Calculated properties

crystal	functional	remark	thermodynamic energy threshold E_thr at 0 K [eV]
gas-phase dissociative ionization e⁻ + InH2Ph → InHPh⁺ + H + 2 e⁻	ωB97M-V//ωB97X-D3(BJ)	not checked against measurements	9.21
electron-attachment-induced cleavage of vapor-phase GeF2Cl2 into neutral GeFCl2 and the atomic fluorine anion	PBE0-D3(BJ)//ωB97X-D3(BJ)	not checked against measurements	1.76
S⁻ + ReS2⁺ ion-pair channel of gas-phase ReS3 under electron impact	CCSD(T)//ωB97X-D3(BJ)	not checked against measurements; some of this molecule's thresholds have a large triples correction; a ground state's spin is unsure	11.24
the gas-phase dissociative electron attachment e⁻ + VO2Br → VOBr⁻ + O	PBE0-D3(BJ)//ωB97X-D3(BJ)	not checked against measurements	3.15
dissociative electron ionisation of isolated Ti(OH)4 (products: Ti(OH)3, OH⁺, 2 e⁻)	B2GP-PLYP-D3(BJ)//ωB97X-D3(BJ)	not checked against measurements	17.45
reaction Nb(O)H3(g) + e⁻ → Nb(O)H2⁺(g, rearranged) + H⁻(g) + e⁻	CCSD(T)//ωB97X-D3(BJ)	not checked against measurements; some of this molecule's thresholds have a large triples correction; a ground state's spin is unsure	10.13
the gas-phase dissociative ionization e⁻ + B(allyl)Me2 → B(allyl)Me + CH3⁺ + 2 e⁻	CCSD(T)//ωB97X-D3(BJ)	not checked against measurements	13.52
electron-attachment-induced fragmentation of vapor-phase GeF2(OH) into GeF(OH)⁻ and neutral F	r²SCAN-D4//ωB97X-D3(BJ)	not checked against measurements	2.64
the gas-phase ion-pair formation e⁻ + TaO(NH2) → Ta(NH2)⁺ + O⁻ + e⁻	B2GP-PLYP-D3(BJ)//ωB97X-D3(BJ)	not checked against measurements; a ground state's spin is unsure	13.65
gas-phase ion-pair formation e⁻ + AlMe3(AsH3) → AlMe3⁻ + AsH3⁺ + e⁻	r²SCAN-D4//ωB97X-D3(BJ)	not checked against measurements	10.00
H⁻ + B(CO)⁺ ion-pair channel of gas-phase BH(CO) under electron impact	B2GP-PLYP-D3(BJ)//ωB97X-D3(BJ)	not checked against measurements	12.52
electron-attachment-induced cleavage of vapor-phase CoOF2 into neutral CoOF and the atomic fluorine anion	CCSD(T)//ωB97X-D3(BJ)	not checked against measurements; some of this molecule's thresholds have a large triples correction	-0.51
the gas-phase ion-pair formation e⁻ + MoMe(CO) → Mo(CO)⁺ + CH3⁻ + e⁻	B2GP-PLYP-D3(BJ)//ωB97X-D3(BJ)	not checked against measurements	8.92
gas-phase dissociative ionization e⁻ + ZrF(NMe2)2 → Zr(NMe2)2⁺ + F + 2 e⁻	ωB97M-V//ωB97X-D3(BJ)	not checked against measurements	12.40
the gas-phase dissociative electron attachment e⁻ + TiFCl3 → TiFCl2⁻ + Cl	ωB97M-V//ωB97X-D3(BJ)	not checked against measurements; unsure, as CCSD(T) disagrees	1.83
gas-phase dissociative electron attachment e⁻ + SiCl2(NHMe2) → SiCl(NHMe2) + Cl⁻	CCSD(T)//ωB97X-D3(BJ)	not checked against measurements	0.92
gas-phase dissociative electron attachment e⁻ + CoMe(CO)3 → Co(CO)3⁻ + CH3	ωB97M-V//ωB97X-D3(BJ)	not checked against measurements; far from the other functionals; the double hybrid and the other functionals disagree; a ground state's spin is unsure	0.33
ionizing electron–SeO(OH) collision in the gas phase that yields the SeO cation, a neutral OH fragment and 2 free electrons	CCSD(T)//ωB97X-D3(BJ)	not checked against measurements	12.45
gas-phase dissociative electron attachment e⁻ + Nb(NtBu)F3 → Nb(NtBu)F2⁻ + F	PBE0-D3(BJ)//ωB97X-D3(BJ)	not checked against measurements	4.98
dissociative electron ionisation of an isolated HCO molecule into CO⁺, atomic hydrogen and 2 outgoing electrons	B2GP-PLYP-D3(BJ)//ωB97X-D3(BJ)	not checked against measurements	14.69
electron-attachment-induced fragmentation of vapor-phase ZrO(OH)2 into Zr(OH)2⁻ and neutral O	CCSD(T)//ωB97X-D3(BJ)	not checked against measurements	6.87
gas-phase dissociative ionization e⁻ + MgH(tBu) → MgH⁺ + tBu + 2 e⁻	CCSD(T)//ωB97X-D3(BJ)	not checked against measurements	9.05
dissociative electron ionisation of an isolated CuCl(OH2) molecule into Cu(OH2)⁺, atomic chlorine and 2 outgoing electrons	r²SCAN-D4//ωB97X-D3(BJ)	not checked against measurements	11.36
gas-phase ion-pair formation e⁻ + FeMe2 → FeMe⁺ + CH3⁻ + e⁻	PBE0-D3(BJ)//ωB97X-D3(BJ)	not checked against measurements	9.64